r2SCAN+D3(BJ) predicts that trigonal Ba<sub>2</sub>SrCaTa<sub>2</sub>O<sub>9</sub> in P-3m1 has a mean electronic relative permittivity of 4.151, a long-wavelength refractive index (mean over directions) of 2.037 and a birefringence (extraordinary less ordinary index) of -0.027.
DFT-r2SCAN gives Tl2BaSn2Te4 in C2/m (+3% uniaxial strain along [010], other dimensions held) (remark: doubtful) a mean electronic relative permittivity of 11.71 and a long-wavelength refractive index (mean over directions) of 3.422.